First-principles data

Crystal	Case	Method	Remark	Electronic energy of the second transition state relative to the separated reactants (Si-Ge breaks) [kJ/mol]
F⁻ attack on a Si(SiH₃)₂(OH)-GeH₃ cluster representing SiGe with Si–Ge bond rupture in aqueous medium	extra explicit waters: 3, etchant: 1 M, mechanism: associative	ωB97M-V/SMD//B3LYP-D4	this method missed its lab check; no saddle was found, so a constrained structure stands in for it	-44.7